Within PBE+D3, hexagonal AgCuAl₂O₄ (P-6m2) is found to have a computed largest gap near EF of 0.973 eV and a computed occupied-unoccupied gap of 0.973 eV. Within HSE06@PBE, the (11-20) face of hexagonal YTeCl (P6₃mc) (8.5 Å thick layer) is found to have a computed band gap of 2.8 eV. Within DFT-PBE, rhombohedral Hf₂ZrS₆ (R-3) is found to have a computed largest gap near EF of 0.723 eV and a computed occupied-unoccupied gap of 0.723 eV. Within DFT-PBE, Pb substituting for Ge in Si4Ge3C (P-43m) (1 in 12) is found to have a density of states within about 0.4 eV of the Fermi energy of 0.135 states/eV per atom. Within DFT-PBEsol, a Cu atom occupying a Pb lattice site (site 5 of 5) in triclinic Pb₅SnS₄Se₂ (P1) (on 1 of 15 sublattice sites) is found to have an a-axis lattice constant of 4.175 angstrom, a b-axis lattice constant of 8.357 angstrom, a cell length c of 9.376 angstrom, a mean dopant-site bond length (CN = 6) of 2.745 angstrom and a relative change in mean atomic volume of -1.753 %. The neutral Li interstitial in cubic TiPtSi (F-43m) (cell size N_atoms = 24) was studied in DFT-r2SCAN (remark: doubtful: the moment doesn't fit the electron count, so bands are partly filled on this k-mesh), where its net μ_spin per cell equals 0.778 Bohr magnetons and its largest on-site spin moment equals 0.123 Bohr magnetons. Within DFT-r2SCAN, Ba2ZrTiO6 (Fm-3m) (remark: doubtful) is found to have a reciprocal of the direction-averaged inverse hole effective mass of 1.240 mₑ. Within DFT-PBEsol, a neutral missing Hg atom in orthorhombic CdHgZnSe₃ (Imm2) (30-atom supercell, elemental reference states) is found to have a formation energy E_f of 2.2 eV. The (111) face of bcc indium metal (7.7 Å thick layer) was studied in DFT (LDA) (remark: doubtful), where its electronic density of states at the Fermi level N(EF) equals 0.441 states/eV per atom. orthorhombic Al₂SnO₅ (Cmcm) was studied in DFT-PBEsol (remark: doubtful), where its reciprocal of the direction-averaged inverse hole effective mass equals 1.570 mₑ. Within DFT-PBEsol, the (11-20) face of rhombohedral Sn₂GeSi (R3m) (4.3-Å-thick slab passivated with hydrogen) is found to have a CBM depth below vacuum of 3.4 eV. The (010) face of wurtzite-derived zinc silicon nitride (15.8 Å thick layer) was studied in HSE06@PBE, where its valence band maximum below the vacuum level equals 7.1 eV. In experiments on the (110) surface of InP (F-43m), the surface energy is 0.86 J/m² ((110) face, fracture surface energy). Within PET-OMat-S (machine-learned potential), the (110) face of zinc-blende indium(III) phosphide (F-43m) (16.8 Å thick layer) is found to have an E_surf of 0.6 J m⁻². Within PW91, tetragonal Zr₂Ag (I4/mmm) is found to have a density of states within about 0.2 eV of the Fermi energy of 0.635 states/eV per atom and a Fermi velocity averaged over the Fermi surface of 4.140 10⁵ m/s. The (100) face of orthorhombic Ga₃PAs₂ (Imm2) (4.0 Å thick layer) was studied in HSE06@PBE, where its computed band gap equals 2.3 eV. Within PBE+D3(BJ), monoclinic Bi₄Sb₂Te₉ (C2/m) is found to have an a-axis lattice constant of 20.29 angstrom, a b-axis lattice constant of 4.347 angstrom, a cell length c of 14.21 angstrom, a theoretical density of 7.486 g/cc, an average nearest-neighbour interatomic distance of 3.065 angstrom and a lattice angle β of the conventional cell of 127.9 °. Within DFT-PBEsol, the (11-20) face of trigonal Sn₃SeTe₂ (P-3m1) (6.7 Å thick layer) (remark: doubtful: it includes the strain energy of another functional's geometry) is found to have an E_surf of 0.6 J m⁻². Within DFT-PBEsol, orthorhombic cadmium orthosilicate (Imma) is found to have a volume of 12 A^3/atom. Within DFT (LDA), cubic LiYCu₄ (F-43m) is found to have a density of states within about 0.4 eV of the Fermi energy of 0.507 states/eV per atom. Sb substituting for Mg in perovskite KMgF3 (Pm-3m) (1 in 8) was studied in DFT-PBE (remark: doubtful: it includes the strain energy of another functional's geometry), where its substitutional energy equals 8.5 eV. Within HSE06@PBE, hexacelsian (barium aluminum silicate) (P-3) is found to have a computed largest gap near EF of 6.733 eV and a computed occupied-unoccupied gap of 6.733 eV. Experimentally, BN (hexagonal, P63/mmc) has a band gap of 5.9 eV (monolayer, 298 K, approximate value). A 2D sheet of orthorhombic boron nitride (Fmm2) (number of layers: 2) was studied in DFT-HSE06, where its computed band gap equals 5.5 eV. The (110) face of orthorhombic LiAgF₂ (Pmn2₁) (8.5 Å thick layer) was studied in WC, where its E_surf equals 0.2 J m⁻². Within PET-OMat-S (machine-learned potential), tetragonal IrPd₂NiGe₂ (P-4m2) is found to have a formation energy per atom of -0.4 eV/atom. Within r2SCAN+rVV10, a neutral missing Zr atom (site 1 of 2) in tetragonal Ba₄Zr₃SnO₁₂ (P4/mmm) (cell size N_atoms = 40) is found to have a computed largest gap near EF of 2.613 eV and a computed occupied-unoccupied gap of 0.000 eV. Within DFT-r2SCAN, the (101) face of ThCr2Si2-type BaRh₂As₂ (11.5 Å thick layer) is found to have an average nearest-neighbour interatomic distance of 2.580 angstrom, an extent of the slab's atomic coordinates along the surface normal of 10.57 angstrom and a separation of the closest pair of atoms of 2.350 angstrom. Within DFT-PBEsol, rhombohedral SnCSi₆ (R3m) is found to have a formation energy per atom of 0.3 eV/atom. Within DFT-PBEsol, the (001) face of monoclinic GeSiO₄ (P2₁/c) (9.4 Å thick layer) is found to have an average nearest-neighbour interatomic distance of 1.732 angstrom, an extent of the slab's atomic coordinates along the surface normal of 8.795 angstrom and a separation of the closest pair of atoms of 1.639 angstrom. The (100) face of α-niobium subcarbide (Pnma) (21.7 Å thick layer) was studied in DFT-r2SCAN, where its E_vac − EF equals 3.2 eV. Within DFT-r2SCAN, Zn substituting for In in AgInAsCl (P3m1) (25% Zn) is found to have an a-axis lattice constant of 4.163 angstrom, a cell length c of 7.159 angstrom, a mean dopant-site bond length (CN = 4) of 2.415 angstrom and a relative change in mean atomic volume of -4.362 %. A Bi atom occupying a Sb lattice site in hexagonal Hf₆NiSb₂ (P-62m) (25% Bi-doped) was studied in DFT-r2SCAN, where its density of states within about 0.4 eV of the Fermi energy equals 0.565 states/eV per atom. The (110) face of zinc-blende beryllium telluride (7.9 Å thick layer) was studied in DFT-PBE, where its CBM depth below vacuum equals 3.5 eV.